Simulation summary

## first intermediate in the aqueous cleavage of the Ge-O bond of Ge(OH)F2-OSiH3 (a cluster model of SiGe's oxide) by F⁻, 3 further explicit waters, etchant at 1 mol/L, associative path; at this point: adduct
ωB97M-V/SMD//B3LYP-D4 results
Wiberg bond index of the Ge–O bond to the leaving group: 0.70
intrinsic atomic orbital (IAO) charge on the Ge center: 1.82 e
charge of the departing O atom in the intrinsic atomic orbital basis: -0.99 e

## reaction of the NH2O⁻ ion with Ge(SiH3)3-H (a cluster model of SiGe) in water that breaks the Ge-H bond, 3 extra explicit H2O, [etchant] = 1 M, associative pathway
LC-ωPBE-D3(BJ)/SMD//B3LYP-D4 results
remark: this method missed its lab check; ωB97M-V's barriers for Ge and SiGe are far above those from measured etch rates
maximum Gibbs energy rise from the reactants or any minimum to a later transition state at 25 °C: 131.6 kJ/mol
log10 of the per-bond transition state theory rate in s⁻¹ at 25 °C in 1 M etchant: -10.3

## diamond(100)-(2×1), with one H on each dimer atom, after adsorbing 2.0 HCl per nm², reaction HCl(g) → HCl(surface, split or whole), 1.01 nm² cell
RPBE//r²SCAN+rVV10 results
remark: r2SCAN+rVV10 missed its lab check on metals; a rebuilt layer, which a real surface needn't reach
average reaction energy from zero to this coverage: 0.88 eV
mean energy change of the reaction on going from 1.0 nm⁻² to this coverage: -0.03 eV

## SiH3Cl(ads) → SiH2Cl(ads) + H(ads) on Si-terminated TaSi2(10-12), CH3O-precovered at 7.9 nm⁻², lateral cell area: 1.53 nm²
rev-vdW-DF2 results
remark: this method missed its lab check on clean surfaces' barriers; the layer has a lower arrangement that the search missed; the saddle has no imaginary mode on a rigid slab; the surface itself rearranges; the search may have missed a lower arrangement of the layer; may include a further rebuilding of the surface; the saddle is mainly another motion than the bond's breaking
TS energy shift, covered minus clean surface, gas-referenced: 0.85 eV

## 3C-CSi (F-43m, #216), Fe atom occupying a Si lattice site, 3C polytype, charge +1, spin 1/2, about D2d symmetry, nucleus: C with 4 Si at 1.88 to 1.89 Å, 3.62 Å from the atom with the most spin, mean of 4 alike
PBEsol on HSE06 geometries results
remark: the ground state is unsure; may be spin-contaminated; not a gapped ground state in this method
carbon-13 contact hyperfine coupling: 1.12 MHz
axial component b of the carbon-13 hyperfine tensor (A∥ = a + 2b): 0.86 MHz
site spin magnetisation (Voronoi-cell integration): 0.004 electrons

## 2×2 adatom structure of clean Ge(111), reaction AlCl3(g) → AlCl2* + Cl* (dissociative adsorption; AlCl2 goes to the Ge rest atom and Cl to the Ge adatom) at an adatom and the nearest rest atom (bare Ge and bare Ge), lateral cell area of 1.66 nm²
r²SCAN+rVV10 results
zero-point vibrational energy (ZPVE) correction to the adsorption energy of the reactant before it reacts: 0.02 eV
ΔZPE of reaction (separated reactants → product): 0.02 eV

## bare Ta(110) substrate, ordered monolayer of the phosphonic acid C11H25O3P (R-PO(OH)2 → RPO3H* + ½ H2, R = undecyl), 4.35 molecules/nm², 1 per cell
optB88-vdW on rev-vdW-DF2 geometries results
remark: not checked against measurements
energy of reaction per attached molecule starting from the unfunctionalised substrate and the gas (negative if downhill): -4.41 eV

## splitting of surface-bound MoOBr2 into surface-bound MoBr2 and one oxygen adatom on the molybdenum/silicon-terminated (110) face of tetragonal MoSi2
r²SCAN+rVV10//rev-vdW-DF2 results
remark: this method puts whole depositions too far uphill
energy change of the surface reaction, each species adsorbed on its own: 0.31 eV

## baddeleyite (O2Zr), As atom occupying an O lattice site, O site surrounded by 4 Zr atoms averaging 2.21 Å away, m_tot(q = +3) = 0 μB, m_tot(q = +2) = 1 μB, q = +2 not in its ground-state configuration
hybrid DFT (HSE06) results
remark: it has rearranged away from the named sites; one charge is never the lowest (negative U); the host also self-traps holes; such energies were too low in their lab check
vertical emission energy for radiative hole capture at charge state +2: 3.53 eV

## Re (P63/mmc, #194), free-standing (10-11) nanofilm (thickness 2.95 nm), conduction along [1-210] at 300 K, 28 layers of atoms, each face ending in Re and cut 0.35 Å above the layer beneath
RPBE on rescaled r²SCAN geometries results
remark: not checked against measurements
ballistic conductance per unit width: 35.3 G₀/nm
area-specific ballistic conductance G_bal/A: 0.918 ×10¹⁵ S/m²
ratio of ballistic conductance per cross-sectional area to that of the bulk: 0.834
conductivity relative to bulk at the same constant relaxation time: 0.610

## amorphous In-Zn-O with In:Zn = 5:1, In atom (bonded to 5 O at 2.14 to 2.29 Å), defect-free, melt-quenched sample 4
DFT (r2SCAN) results
remark: such values missed their lab check, which had only other elements; a learned potential made the glass
¹¹⁵In quadrupole coupling C_Q (eQV_zz/h): 137 MHz
asymmetry ηQ of the quadrupole coupling tensor: 0.20

## monoclinic Ga2O3, W atom occupying a Ga lattice site, charge +1, spin 1, on the Ga site with 6 O at a mean 2.00 Å, about C1 symmetry, nucleus: O with 2 Ga at 1.84 to 1.95 Å and 1 W at 2.04 Å, 2.04 Å from the atom with the most spin
r²SCAN on HSE06 geometries results
remark: in a test radical the isotropic part was over 25% off the all-electron value
isotropic hyperfine interaction with the oxygen-17 nucleus: -7.96 MHz
anisotropic ¹⁷O hyperfine coupling constant b (A∥ = a + 2b): -3.72 MHz

## aqueous oxidation of the Ge-Si bond of Ge(OH)2-Si on an edge of a ten-atom cage cut from silicon and capped with H, as on a (100) face, with Si elsewhere (a cluster model of SiGe) by peracetic acid, extra explicit H2O: 3, etchant: 1 mol/L, reaction type: multistep oxidation
LC-ωPBE-D3(BJ)/SMD//B3LYP-D4 results
remark: this method missed its lab check; the change with temperature is unreliable; ωB97M-V's barriers for Ge and SiGe are far above those from measured etch rates
log10 of the per-bond transition state theory rate in s⁻¹ at 80 °C in 1 M etchant: -3.7

## the reaction SiH3I* → SiH2I* + H* on Co/Si-terminated CoSi2(110)
harmonic transition-state theory on RPBE//rev-vdW-DF2 results
remark: it probably has a faster way to split
base-10 logarithm of the forward reaction rate constant in s⁻¹ at 200 °C: 12.3
base-10 logarithm of the forward reaction rate constant in s⁻¹ at 300 °C: 12.5
base-10 logarithm of the forward reaction rate constant in s⁻¹ at 400 °C: 12.6
log10 of the backward rate constant in site⁻¹ s⁻¹ at 300 °C and unit coverages: 10.9
log10 of the reactive sticking coefficient at 300 °C: -0.1

## am-Al2O3 with 7.2 F per nm² of surface, ligand transfer F* + AlCl3 → Cl* + AlFCl2, which hands Cl to a top Al atom (originally bonded to 2 O and 2 F), A = 1.11 nm² per surface cell
transition-state theory on r²SCAN+rVV10 results
remark: this method missed its lab check on barriers; one patch of a glass that a learned potential made; the barrier may be largely the molecule's release from another site; the products lie above the transition state; the surface is metastable, as it has a lower form
log10 k_ads→TS (s⁻¹) at 150 °C, adsorbed state as reactant: 2.0
log10 k_ads→TS (s⁻¹) at 250 °C, adsorbed state as reactant: 3.9
log10 k_ads→TS (s⁻¹) at 350 °C, adsorbed state as reactant: 5.3

## NTi (Fm-3m, #225), randomly distributed S_N substitutional defects, 24% of N sites, equivalent to 12.0 per 100 total lattice sites, no thermal vibrations, isotropic average
r²SCAN + Kubo-Greenwood on PBEsol geometries results
ρ0: 91.5 μΩ·cm
ratio of residual resistivity ρ0 to defect content: 7.6 μΩ cm per % of sites

## AlClI* → AlCl* + I* on the Al-terminated NiAl(100) surface
rev-vdW-DF2 results
remark: this method puts whole depositions too far uphill
energy change of the surface reaction, each species adsorbed on its own: -0.65 eV

## amorphous In-Ga-O with In:Ga = 1:5, Ga atom (bonded to 4 O; 3.53 Å from the defect) at interstitial H (charge +1; as a hydroxyl; nearest metals Ga at 2.3 Å, Ga at 2.5 Å, Ga at 2.6 Å, Ga at 2.7 Å and Ga at 2.9 Å)
LAK on r²SCAN geometries results
remark: such values missed their lab check; a learned potential made the glass; the sign means little, as η is near 1
gallium-71 quadrupolar coupling C_Q: 12.0 MHz

## MgF2(110), reaction Mg(OH)* + F* → Mg vacancy + MgF(OH)(g) at a top Mg atom (originally bonded to 5 F), A = 1.58 nm² per surface cell
r²SCAN+rVV10 results
remark: not checked against measurements
desorption energy of the volatile etch product: 6.29 eV

## gaseous Ga(OiPr)2, name: diisopropoxogallium
binary-encounter-Bethe (BEB) theory on G0W0 levels//ωB97X-D3(BJ) results
remark: this method missed its lab check
maximum total electron-impact ionization cross section: 24.2 Å²

## otherwise clean InN(10-10) surface, reaction Ga(C2H5)3(g) + NH2* → NH(Ga(C2H5)2)* + C2H6(g) (exchange with a surface group; the two bonds swap partners) at a surface In atom, N-H at a neighbouring site, 1.61 nm² periodic surface cell
r²SCAN+rVV10 results
remark: the surface rearranged as it relaxed
zero-point vibrational energy (ZPVE) correction to the adsorption energy of the reactant before it reacts: 0.03 eV

## rupture of the Si–N linkage of Si(NHSiH3)2(OH)-NHSiH3, a molecular model of silicon nitride, by HF together with HCl in aqueous medium, 3 more waters included explicitly, 1 mol dm⁻³ etchant with its components already associated, proceeds associatively
LC-ωPBE-D3(BJ)/SMD//B3LYP-D4 results
remark: this method missed its lab check
free energy of intermediate 2 (an adduct) with respect to the isolated reactants at 25 °C: -9.8 kJ/mol
ΔG(INT3, adduct) vs. separated reactants at 25 °C: -32.9 kJ/mol

## amorphous Ta2O5 with 4.7 OH per nm², reaction O-Zr(NMe2)3* + H2O → O-Zr(NMe2)2(OH)* + HNMe2 (co-reactant's ligand exchange; following O-H* + Zr(NMe2)4 → O-Zr(NMe2)3* + HNMe2; the grafted Zr is bonded to two O and one OH of the surface), 1.27 nm² cell
ωB97M-V//r²SCAN+rVV10 results
remark: not checked against measurements; one patch of a glass that a learned potential made; the reference surface relaxed to a lower form; the starting fragment isn't quite the equation's
E_ads before reaction (negative = bound): -0.72 eV
best-site reaction energy including product desorption, from separated reactants to separated products (best of the sites found): -0.64 eV

## Si-O bond cleavage in the Si(OH)3-OC(O)CH3 cluster model of deposited SiO2 by H3PO4 in aqueous solution, 3 extra explicit H2O, [etchant] = 1 M, associative pathway
r²SCAN-D4/SMD//B3LYP-D4 results
remark: this method missed its lab check
ΔG of the reactant complex vs. separated reactants (25 °C): 0.3 kJ/mol
free energy of the Si–O bond-forming transition state TS1 relative to the isolated reactants at 25 °C: 29.1 kJ/mol
G_rel of the intermediate (adduct, 25 °C, separated reactants as reference): 11.3 kJ/mol
Gibbs free energy of the product complex relative to the separated reactants at 25 °C: -23.0 kJ/mol